Calculated properties

1. D019 Al3Y [P63/mmc], r2SCAN structure: LAK + Boltzmann transport with a constant mean free path (remark: the same calculation in r2SCAN missed its lab check; so anisotropic that a polycrystal's value can lie far from the mean) ordinary weak-field Hall coefficient at 295 K (negative if electron-like) (field along a) 2.59 ×10⁻¹⁰ m³/C, ordinary weak-field Hall coefficient at 295 K (negative if electron-like) (field along c) 0.533 ×10⁻¹⁰ m³/C, ordinary weak-field Hall coefficient at 295 K (negative if electron-like) (averaged over directions) 1.90 ×10⁻¹⁰ m³/C
2. fluorinated wurtzite ZnO(10-10), with 11.9 F per nm², reaction Zn(OiPr)* + F* + iPrOH(g) → Zn(OiPr)2* + HF(g) at a top Zn atom (originally bonded to 4 F and 1 O), 1.34 nm² cell: HSE06-D3(BJ)//r2SCAN+rVV10 (remark: not checked against measurements; the surface is metastable, as it has a lower form) reaction energy of the ligand's uptake -0.03 eV
3. hydrolysis of the Si-Si bond in SiH₂(OH)-SiF₃ (a cluster model of silicon) in aqueous solution, 3 further explicit waters, in pure water, associative path: DLPNO-CCSD(T)/CBS//B3LYP-D4 plus ωB97M-V/SMD solvation (remark: this method missed its lab check) Gibbs energy barrier at 25 °C (largest rise from the reactants or any minimum reached first) 68.4 kJ/mol, log10 of the Eyring rate per bond in s⁻¹ (25 °C, in pure water) 0.8
4. clean C54 TiSi₂(001) surface, C atom (in C3H9Si; bonded to 3 H and Si; one of 2 alike) of reacted SiHMe3 (split into C3H9Si (on Si and Ti) and H (on Si and Ti)), coverage 0.64 per nm²: r2SCAN+rVV10 (remark: the thin slab distorts; the surface is metastable, as it has a lower form; other products may be lower) bond length C-H 1.09 Å, bond length C-Si 1.88 Å, height above the adsorbate-free surface's top heavy atom 3.3 Å
5. ScSi [Cmcm], stoichiometric crystal: r2SCAN + transition-state theory with r2SCAN vibrations (remark: this method missed its lab check on diffusion in compounds; a lower path may exist) Arrhenius activation energy at 300 °C of the net-transport (not tracer) diffusivity of whole formula units (along a) 4.82 eV, log10 of the net-transport (not tracer) diffusivity of whole formula units in cm²/s at 100 °C (along a) -64.1, log10 of the net-transport (not tracer) diffusivity of whole formula units in cm²/s at 300 °C (along a) -41.4, log10 of the net-transport (not tracer) diffusivity of whole formula units in cm²/s at 400 °C (along a) -35.1, prefactor of the net-transport (not tracer) diffusivity of whole formula units (along a) 10 cm²/s, activation volume of the net-transport (not tracer) diffusivity of whole formula units (along a) 0.33 atomic volumes
6. amorphous oxide with a metal composition of In:Ga:Zn = 3:1:1, O atom (bonded to 3 In and 1 Zn; 3.44 Å from the defect) at an O vacancy holding one H (charge -1; as H on metal; the missing O was bonded to 2 In and 1 Zn; nearest metals Ga at 1.1 Å, Zn at 1.8 Å, Zn at 2.0 Å, In at 3.3 Å and Zn at 3.4 Å): r²SCAN (remark: not checked against measurements; a learned potential made the glass; it may ionize in a larger cell; metals trap two of the electrons, and in HSE06 such forms are almost never as stable as charge +1; without the cell's charged background, about 0.2 eV higher per unit of positive charge; with the core hole its sign may differ) initial-state O 1s binding-energy shift (relative to its element's mean in the defect-free film) -0.21 eV, initial-state O 1s binding-energy shift (relative to the same atom without the defect) -0.09 eV
7. amorphous oxide with a metal composition of In:Ga:Zn = 1:2:1, O atom (bonded to 2 In and 2 Ga; 3.22 Å from the defect) at interstitial H (charge -1; as a hydroxyl; nearest metals Ga at 2.4 Å, In at 2.5 Å, Ga at 2.8 Å, Ga at 2.9 Å and In at 3.0 Å): HSE06 on r2SCAN geometries (remark: such values missed their lab check; a learned potential made the glass; it may ionize in a larger cell; metals trap two of the electrons, and in HSE06 such forms are almost never as stable as charge +1; includes a lasting rearrangement of the glass) quadrupole coupling C_Q of ¹⁷O -2.38 MHz
8. additional C atom in a-Ta₃₆Si₁₄N₅₀, in one cell, at the most stable site, with nearby atoms Si 1.91, Ta 2.09, Ta 2.25, Ta 2.29, Ta 2.30 Å away: r²SCAN (remark: a learned potential made the glass) vibrational frequency of C in the fixed host (lowest of three modes) 399 cm⁻¹, vibrational frequency of C in the fixed host (middle of three modes) 624 cm⁻¹, vibrational frequency of C in the fixed host (highest of three modes) 659 cm⁻¹
9. the gas-phase dissociation TeMe(vinyl)⁻ (in loosely held pieces) → Te(vinyl)⁻ + CH3: ωB97M-V//ωB97X-D3(BJ) (remark: not checked against measurements; the ion is at best metastable) dissociation energy at 0 K 0.11 eV
10. non-crystalline Si₃N₄ with 4.3 surface NH₂ and 4.3 surface NH per square nanometer, reaction Mo(C6H6)2 → Mo(C6H6)* + C6H6, 1.16 nm² cell, gas at 10 Pa: transition-state theory on HSE06-D3(BJ)//r2SCAN+rVV10 (remark: r2SCAN+rVV10 missed its lab check on sticking probabilities; a lower path may exist; a structure isn't fully relaxed; its edge-sharing tetrahedra may be unusually reactive; one patch of a glass that a learned potential made; the saddle may be that of another motion; the slab has a lower form) log10 of the reaction probability per collision (250 °C) -15.6
11. wurtzite Al₀.₆₇Sc₀.₃₃N doped with 16.7% In on the cation sites, stress-free, one quasi-random Al24Sc16In8N48 cell: r2SCAN+rVV10 mean Bader charge of Al 2.49 e, mean Bader charge of Sc 1.89 e, mean Bader charge of In 1.53 e, mean Bader charge of N -2.13 e
12. amorphous In-Zn-O with In:Zn = 1:1, In atom (bonded to 4 O and 1 H; to 5 O without the defect; 1.90 Å from the defect) at an O vacancy holding one H (charge +1; as H on metal; the missing O was bonded to 1 In and 3 Zn; nearest metals Zn at 1.9 Å, In at 1.9 Å, Zn at 2.1 Å, Zn at 2.6 Å and Zn at 3.3 Å): HSE06 on r2SCAN geometries (remark: such values missed their lab check, which had only other elements; a learned potential made the glass) quadrupole coupling C_Q of ¹¹⁵In 208 MHz
13. gas-phase dissociative electron attachment e⁻ + CNMe → CH2NC + H⁻, parent molecule: methyl isocyanide: CCSD(T)//ωB97X-D3(BJ) (remark: not checked against measurements) thermochemical threshold energy at 0 K 3.35 eV
14. the gas-phase dissociative electron attachment e⁻ + ZrCp2Cl2 → ZrCpCl2⁻ + Cp: ωB97M-V//ωB97X-D3(BJ) (remark: not checked against measurements; a ground state's spin is unsure) thermochemical threshold energy at 0 K 2.83 eV
15. α-CaF₂, B_F defect: HSE06 (remark: a charge may not be stable; the host's gap may be too narrow) transition level above valence band (+2/+1) 6.44 eV, transition level below conduction band (+2/+1) 3.01 eV, transition level above valence band (+1/0) 6.50 eV, transition level below conduction band (+1/0) 2.95 eV, transition level above valence band (-2/-4) 9.35 eV, transition level below conduction band (-2/-4) 0.10 eV
16. bond-breaking step that turns adsorbed CH₃CH₂CH₃ into adsorbed CH₃CH₂CH₂ plus hydrogen adatom on Ni/Si-terminated NiSi(111): RPBE//rev-vdW-DF2 (remark: the reactant is unbound in this method, so this means little) activation barrier from the adsorbed reactant 1.30 eV